An O atom (in C9H22O4V; bonded to H and V; accepting 2 H bonds from O, donating an H bond to O) of the adsorbed product of the step O-H* + VO(OiPr)3 → O-V(OH)(OiPr)3* on low-cristobalite SiO2 (101) facet terminated by single silanols at 4.9/nm² (at a coverage of 0.61/nm²) was studied in HSE06 ΔSCF on r2SCAN+rVV10 geometries (remark: its lab check passed, but had no case like this; the product may have lower forms), where its core-level O 1s binding energy (from the vacuum level of the adsorbate-free surface, calibrated to one measured line) equals 537.14 eV and its core-level O 1s binding-energy shift (relative to the substrate's own line) equals -0.81 eV. A surface O atom (bonded to Hf, and to Al of the adsorbate; 1.3 Å below the adsorbate-free surface's top heavy atom) beside the adsorbed product of the step O-H* + AlCl3 → O-AlCl2* + HCl on amorphous HfO2 with 6.7 OH per nm² (coverage 0.84 per nm²) was studied in PBEsol ΔSCF on r2SCAN+rVV10 geometries (remark: its lab check passed, but had no case like this; one small patch, and a learned potential made the glass; the product may have lower forms), where its core-level O 1s binding energy (from the vacuum level of the adsorbate-free surface, calibrated to one measured line) equals 534.26 eV and its core-level O 1s binding-energy shift (relative to the substrate's own line) equals -0.25 eV.